First-principles data

amorphous InGaZnO4 generated with a cooling rate of 3 K/ps, O atom (bonded to 1 In, 1 Ga and 1 Zn; to 1 In, 2 Ga and 1 Zn without the defect; 2.59 Å from the defect) at interstitial H (charge -1; as a hydroxyl; nearest metals Ga at 2.4 Å, Ga at 2.4 Å, Zn at 2.5 Å, In at 3.1 Å and In at 3.2 Å) by r²SCAN (remark: not checked against measurements; a learned potential made the glass; metals trap two of the electrons, and in HSE06 such forms are almost never as stable as charge +1; includes a lasting rearrangement of the glass; without the cell's charged background, about 0.2 eV higher per unit of positive charge; with the core hole its sign may differ) => initial-state oxygen 1s core-electron binding energy minus its mean value in the film without defects -0.18 eV, O 1s binding energy shift without final-state effects, relative to the same atom in the absence of the defect -0.65 eV
a-In-Zn-O (cation ratio In:Zn = 1:1), O atom (bonded to 2 In and 1 Zn; 2.89 Å from the defect) at interstitial H (charge -1; as a hydroxyl; nearest metals Zn at 2.4 Å, Zn at 2.5 Å, In at 2.5 Å, In at 2.6 Å and In at 2.7 Å) by r²SCAN (remark: not checked against measurements; a learned potential made the glass; it may ionize in a larger cell; metals trap two of the electrons, and in HSE06 such forms are almost never as stable as charge +1; includes a lasting rearrangement of the glass; without the cell's charged background, about 0.2 eV higher per unit of positive charge; with the core hole its sign may differ) => initial-state oxygen 1s core-electron binding energy minus its mean value in the film without defects -0.18 eV, O 1s binding energy shift without final-state effects, relative to the same atom in the absence of the defect -0.14 eV
non-crystalline In–Ga–Zn oxide with [In]:[Ga]:[Zn] = 2:1:2, O atom (bonded to 4 In; 3.16 Å from the defect) at interstitial H (charge +1; as a hydroxyl; nearest metals Ga at 2.3 Å, Ga at 2.5 Å, Zn at 2.7 Å, Ga at 3.3 Å and In at 3.3 Å) by r²SCAN (remark: not checked against measurements; a learned potential made the glass; includes a lasting rearrangement of the glass; without the cell's charged background, about 0.2 eV higher per unit of positive charge; with the core hole its sign may differ) => initial-state oxygen 1s core-electron binding energy minus its mean value in the film without defects 0.47 eV, O 1s binding energy shift without final-state effects, relative to the same atom in the absence of the defect 0.29 eV
non-crystalline In–Ga–Zn oxide with [In]:[Ga]:[Zn] = 1:3:2, O atom (bonded to 1 In and 3 Zn; 3.58 Å from the defect) at an O vacancy holding one H (charge +1; as H on metal; the missing O was bonded to 2 In and 1 Ga; nearest metals Ga at 1.8 Å, In at 2.1 Å, In at 2.2 Å, Ga at 3.1 Å and Ga at 3.2 Å) by r²SCAN (remark: not checked against measurements; a learned potential made the glass; without the cell's charged background, about 0.2 eV higher per unit of positive charge; with the core hole its sign may differ) => initial-state oxygen 1s core-electron binding energy minus its mean value in the film without defects -0.04 eV, O 1s binding energy shift without final-state effects, relative to the same atom in the absence of the defect 0.18 eV
a-In-Zn-O (cation ratio In:Zn = 1:5), O atom (bonded to 4 Zn; 3.39 Å from the defect) at an O vacancy (charge +2; the missing O was bonded to 4 Zn; nearest metals Zn at 1.7 Å, Zn at 2.1 Å, Zn at 2.9 Å, Zn at 2.9 Å and Zn at 3.0 Å) by r²SCAN (remark: not checked against measurements; a learned potential made the glass; without the cell's charged background, about 0.2 eV higher per unit of positive charge; with the core hole its sign may differ) => initial-state oxygen 1s core-electron binding energy minus its mean value in the film without defects -0.36 eV, O 1s binding energy shift without final-state effects, relative to the same atom in the absence of the defect -0.01 eV
amorphous In-Ga oxide (In:Ga = 2:1), O atom (bonded to 3 In and 1 Ga; to 2 In and 1 Ga without the defect; 3.65 Å from the defect) at an O vacancy holding two H (charge 0; as two H on metals; the missing O was bonded to 4 In; nearest metals In at 2.1 Å, In at 2.2 Å, In at 2.6 Å, In at 2.6 Å and In at 3.5 Å) by r²SCAN (remark: not checked against measurements; a learned potential made the glass; with the core hole its sign may differ) => initial-state oxygen 1s core-electron binding energy minus its mean value in the film without defects -0.30 eV, O 1s binding energy shift without final-state effects, relative to the same atom in the absence of the defect 0.28 eV
amorphous In-Ga-Zn oxide (In:Ga:Zn = 2:3:1), O atom (bonded to 3 In; 3.57 Å from the defect) at an O vacancy (charge 0; the missing O was bonded to 1 In and 2 Ga; nearest metals Ga at 1.5 Å, Ga at 1.5 Å, In at 2.3 Å, Ga at 2.7 Å and Ga at 3.5 Å) by r²SCAN (remark: not checked against measurements; a learned potential made the glass; with the core hole its sign may differ) => initial-state oxygen 1s core-electron binding energy minus its mean value in the film without defects -0.48 eV, O 1s binding energy shift without final-state effects, relative to the same atom in the absence of the defect -0.04 eV
non-crystalline In–Ga–Zn oxide with [In]:[Ga]:[Zn] = 10:1:1, O atom (bonded to 3 In and 1 Zn; 3.14 Å from the defect) at interstitial H (charge +1; as a hydroxyl; nearest metals In at 2.5 Å, In at 2.6 Å, Zn at 2.8 Å, In at 3.1 Å and Ga at 3.3 Å) by r²SCAN (remark: not checked against measurements; a learned potential made the glass; without the cell's charged background, about 0.2 eV higher per unit of positive charge; with the core hole its sign may differ) => initial-state oxygen 1s core-electron binding energy minus its mean value in the film without defects 0.48 eV, O 1s binding energy shift without final-state effects, relative to the same atom in the absence of the defect 0.11 eV
a-In-Ga-O (cation ratio In:Ga = 1:1), O atom (bonded to 2 In and 1 Ga; 2.73 Å from the defect) at an O vacancy holding one H (charge -1; as H on metal; the missing O was bonded to 4 In; nearest metals In at 2.1 Å, In at 2.3 Å, In at 2.3 Å, In at 2.6 Å and Ga at 3.1 Å) by r²SCAN (remark: not checked against measurements; a learned potential made the glass; it may ionize in a larger cell; metals trap two of the electrons, and in HSE06 such forms are almost never as stable as charge +1; without the cell's charged background, about 0.2 eV higher per unit of positive charge; with the core hole its sign may differ) => initial-state oxygen 1s core-electron binding energy minus its mean value in the film without defects -0.36 eV, O 1s binding energy shift without final-state effects, relative to the same atom in the absence of the defect 0.05 eV
a-Ga-Zn-O (cation ratio Ga:Zn = 1:1), O atom (bonded to 3 Ga; 3.46 Å from the defect) at interstitial H (charge +1; as a hydroxyl; nearest metals Ga at 2.3 Å, Zn at 2.3 Å, Ga at 2.4 Å, Ga at 2.6 Å and Zn at 2.8 Å) by r²SCAN (remark: not checked against measurements; a learned potential made the glass; without the cell's charged background, about 0.2 eV higher per unit of positive charge; with the core hole its sign may differ) => initial-state oxygen 1s core-electron binding energy minus its mean value in the film without defects 1.05 eV, O 1s binding energy shift without final-state effects, relative to the same atom in the absence of the defect 0.18 eV
a-Ga-Zn-O (cation ratio Ga:Zn = 5:1), O atom (bonded to 3 Ga and 1 Zn; to 2 Ga and 2 Zn without the defect; 2.46 Å from the defect) at interstitial H (charge -1; as H on metal; nearest metals Ga at 1.6 Å, Ga at 2.4 Å, Ga at 2.9 Å, Ga at 3.0 Å and Zn at 3.1 Å) by r²SCAN (remark: not checked against measurements; a learned potential made the glass; usually not the lowest form at this charge; without the cell's charged background, about 0.2 eV higher per unit of positive charge; with the core hole its sign may differ) => initial-state oxygen 1s core-electron binding energy minus its mean value in the film without defects -0.23 eV, O 1s binding energy shift without final-state effects, relative to the same atom in the absence of the defect -0.53 eV
amorphous In-Ga-Zn oxide (In:Ga:Zn = 1:2:1), O atom (bonded to 2 In and 1 Zn; 3.66 Å from the defect) at interstitial H (charge -1; as H on metal; nearest metals Zn at 1.6 Å, In at 2.2 Å, Ga at 2.2 Å, Ga at 3.3 Å and Zn at 3.6 Å) by r²SCAN (remark: not checked against measurements; a learned potential made the glass; usually not the lowest form at this charge; includes a lasting rearrangement of the glass; without the cell's charged background, about 0.2 eV higher per unit of positive charge; with the core hole its sign may differ) => initial-state oxygen 1s core-electron binding energy minus its mean value in the film without defects -0.35 eV, O 1s binding energy shift without final-state effects, relative to the same atom in the absence of the defect 0.04 eV
non-crystalline In–Ga–Zn oxide with [In]:[Ga]:[Zn] = 3:1:2, O atom (bonded to 1 In, 1 Ga and 2 Zn; 3.12 Å from the defect) at an O vacancy holding one H (charge +1; as H on metal; the missing O was bonded to 2 In, 1 Ga and 1 Zn; nearest metals Zn at 1.8 Å, In at 2.0 Å, In at 2.1 Å, Ga at 2.8 Å and Ga at 3.5 Å) by r²SCAN (remark: not checked against measurements; a learned potential made the glass; without the cell's charged background, about 0.2 eV higher per unit of positive charge; with the core hole its sign may differ) => initial-state oxygen 1s core-electron binding energy minus its mean value in the film without defects -0.43 eV, O 1s binding energy shift without final-state effects, relative to the same atom in the absence of the defect -0.06 eV
non-crystalline In–Ga–Zn oxide with [In]:[Ga]:[Zn] = 4:1:1, O atom (bonded to 3 In; 3.41 Å from the defect) at interstitial H (charge -1; as a hydroxyl; nearest metals Ga at 2.4 Å, In at 2.6 Å, In at 2.7 Å, In at 2.8 Å and In at 3.2 Å) by r²SCAN (remark: not checked against measurements; a learned potential made the glass; metals trap two of the electrons, and in HSE06 such forms are almost never as stable as charge +1; includes a lasting rearrangement of the glass; without the cell's charged background, about 0.2 eV higher per unit of positive charge; with the core hole its sign may differ) => initial-state oxygen 1s core-electron binding energy minus its mean value in the film without defects -0.07 eV, O 1s binding energy shift without final-state effects, relative to the same atom in the absence of the defect 0.06 eV
non-crystalline In–Ga–Zn oxide with [In]:[Ga]:[Zn] = 1:4:1, O atom (bonded to 1 In and 2 Ga; 2.72 Å from the defect) at an O vacancy (charge 0; the missing O was bonded to 1 In and 2 Ga; nearest metals In at 1.1 Å, Ga at 1.5 Å, Ga at 3.2 Å, Ga at 3.3 Å and Ga at 3.4 Å) by r²SCAN (remark: not checked against measurements; a learned potential made the glass; includes a lasting rearrangement of the glass; with the core hole its sign may differ) => initial-state oxygen 1s core-electron binding energy minus its mean value in the film without defects -0.15 eV, O 1s binding energy shift without final-state effects, relative to the same atom in the absence of the defect -0.39 eV
non-crystalline In–Ga–Zn oxide with [In]:[Ga]:[Zn] = 4:2:3, O atom (bonded to 2 In and 1 Ga; 3.14 Å from the defect) at an O vacancy (charge 0; the missing O was bonded to 3 In and 1 Zn; nearest metals In at 1.7 Å, In at 2.1 Å, Zn at 2.4 Å, In at 2.7 Å and Zn at 3.1 Å) by r²SCAN (remark: not checked against measurements; a learned potential made the glass; it may ionize in a larger cell; with the core hole its sign may differ) => initial-state oxygen 1s core-electron binding energy minus its mean value in the film without defects -0.34 eV, O 1s binding energy shift without final-state effects, relative to the same atom in the absence of the defect -0.04 eV
non-crystalline In–Ga–Zn oxide with [In]:[Ga]:[Zn] = 2:2:1, O atom (bonded to 1 In, 2 Ga and 1 Zn; 3.16 Å from the defect) at interstitial H (charge -1; as a hydroxyl; nearest metals Ga at 2.3 Å, In at 2.6 Å, In at 2.7 Å, Ga at 2.7 Å and In at 2.9 Å) by r²SCAN (remark: not checked against measurements; a learned potential made the glass; the structure isn't a minimum in HSE06; metals trap two of the electrons, and in HSE06 such forms are almost never as stable as charge +1; without the cell's charged background, about 0.2 eV higher per unit of positive charge; with the core hole its sign may differ) => initial-state oxygen 1s core-electron binding energy minus its mean value in the film without defects 0.35 eV, O 1s binding energy shift without final-state effects, relative to the same atom in the absence of the defect 0.14 eV
non-crystalline Ga2O3, O atom (bonded to 3 Ga; 2.60 Å from the defect) at an O vacancy (charge +2; the missing O was bonded to 3 Ga; nearest metals Ga at 2.0 Å, Ga at 2.1 Å, Ga at 2.7 Å, Ga at 3.0 Å and Ga at 3.0 Å) by r²SCAN (remark: not checked against measurements; a learned potential made the glass; without the cell's charged background, about 0.2 eV higher per unit of positive charge; with the core hole its sign may differ) => initial-state oxygen 1s core-electron binding energy minus its mean value in the film without defects -0.14 eV, O 1s binding energy shift without final-state effects, relative to the same atom in the absence of the defect 0.45 eV
a-In-Ga-O (cation ratio In:Ga = 1:2), O atom (bonded to 1 In and 2 Ga; 3.33 Å from the defect) at interstitial H (charge -1; as a hydroxyl; nearest metals In at 2.6 Å, In at 2.7 Å, Ga at 2.9 Å, Ga at 3.0 Å and Ga at 3.2 Å) by r²SCAN (remark: not checked against measurements; a learned potential made the glass; metals trap two of the electrons, and in HSE06 such forms are almost never as stable as charge +1; includes a lasting rearrangement of the glass; without the cell's charged background, about 0.2 eV higher per unit of positive charge; with the core hole its sign may differ) => initial-state oxygen 1s core-electron binding energy minus its mean value in the film without defects -0.29 eV, O 1s binding energy shift without final-state effects, relative to the same atom in the absence of the defect -0.01 eV
a-In-Ga-O (cation ratio In:Ga = 3:1), O atom (bonded to 2 In and 1 Ga; 2.60 Å from the defect) at interstitial H (charge -1; as a hydroxyl; nearest metals In at 2.6 Å, In at 2.6 Å, In at 2.6 Å, In at 2.8 Å and In at 3.1 Å) by r²SCAN (remark: not checked against measurements; a learned potential made the glass; it may ionize in a larger cell; metals trap two of the electrons, and in HSE06 such forms are almost never as stable as charge +1; includes a lasting rearrangement of the glass; without the cell's charged background, about 0.2 eV higher per unit of positive charge; with the core hole its sign may differ) => initial-state oxygen 1s core-electron binding energy minus its mean value in the film without defects -0.39 eV, O 1s binding energy shift without final-state effects, relative to the same atom in the absence of the defect -0.22 eV
non-crystalline In–Ga–Zn oxide with [In]:[Ga]:[Zn] = 3:1:1, O atom (bonded to 2 In and 1 Zn; 3.52 Å from the defect) at an O vacancy holding one H (charge -1; as H on metal; the missing O was bonded to 2 In and 1 Zn; nearest metals Ga at 1.1 Å, Zn at 1.8 Å, Zn at 2.0 Å, In at 3.3 Å and Zn at 3.4 Å) by r²SCAN (remark: not checked against measurements; a learned potential made the glass; it may ionize in a larger cell; metals trap two of the electrons, and in HSE06 such forms are almost never as stable as charge +1; without the cell's charged background, about 0.2 eV higher per unit of positive charge; with the core hole its sign may differ) => initial-state oxygen 1s core-electron binding energy minus its mean value in the film without defects -0.35 eV, O 1s binding energy shift without final-state effects, relative to the same atom in the absence of the defect 0.07 eV
a-In-Zn-O (cation ratio In:Zn = 2:1), O atom (of a hydroxyl; neighbours In at 2.17 Å (which has 5 O), In at 2.19 Å (6 O); H at 0.991 Å; 0.99 Å from the defect) at interstitial H (charge +1; as a hydroxyl; nearest metals In at 2.4 Å, In at 2.7 Å, In at 2.8 Å, In at 2.9 Å and In at 3.3 Å) by r²SCAN (remark: not checked against measurements; a learned potential made the glass; without the cell's charged background, about 0.2 eV higher per unit of positive charge; with the core hole its sign may differ) => initial-state oxygen 1s core-electron binding energy minus its mean value in the film without defects 0.19 eV, O 1s binding energy shift without final-state effects, relative to the same atom in the absence of the defect 0.85 eV
a-In-Zn-O (cation ratio In:Zn = 5:1), O atom (bonded to 3 In and 1 Zn; 2.65 Å from the defect) at interstitial H (charge -1; as H on metal; nearest metals In at 1.9 Å, In at 1.9 Å, Zn at 2.8 Å, Zn at 2.9 Å and In at 3.1 Å) by r²SCAN (remark: not checked against measurements; a learned potential made the glass; usually not the lowest form at this charge; includes a lasting rearrangement of the glass; without the cell's charged background, about 0.2 eV higher per unit of positive charge; with the core hole its sign may differ) => initial-state oxygen 1s core-electron binding energy minus its mean value in the film without defects -0.14 eV, O 1s binding energy shift without final-state effects, relative to the same atom in the absence of the defect -0.05 eV
a-In-Zn-O (cation ratio In:Zn = 1:3), O atom (bonded to 3 In and 2 Zn; 3.03 Å from the defect) at an O vacancy (charge 0; the missing O was bonded to 3 In and 1 Zn; nearest metals In at 2.0 Å, In at 2.0 Å, In at 2.7 Å, Zn at 2.7 Å and Zn at 2.9 Å) by r²SCAN (remark: not checked against measurements; a learned potential made the glass; it may ionize in a larger cell; with the core hole its sign may differ) => initial-state oxygen 1s core-electron binding energy minus its mean value in the film without defects -0.14 eV, O 1s binding energy shift without final-state effects, relative to the same atom in the absence of the defect -0.09 eV
a-Ga-Zn-O (cation ratio Ga:Zn = 1:5), O atom (bonded to 1 Ga and 3 Zn; 3.38 Å from the defect) at an O vacancy (charge +2; the missing O was bonded to 1 Ga and 2 Zn; nearest metals Zn at 2.3 Å, Zn at 2.6 Å, Zn at 2.7 Å, Zn at 2.7 Å and Ga at 3.1 Å) by r²SCAN (remark: not checked against measurements; a learned potential made the glass; includes a lasting rearrangement of the glass; without the cell's charged background, about 0.2 eV higher per unit of positive charge; with the core hole its sign may differ) => initial-state oxygen 1s core-electron binding energy minus its mean value in the film without defects 0.73 eV, O 1s binding energy shift without final-state effects, relative to the same atom in the absence of the defect 0.18 eV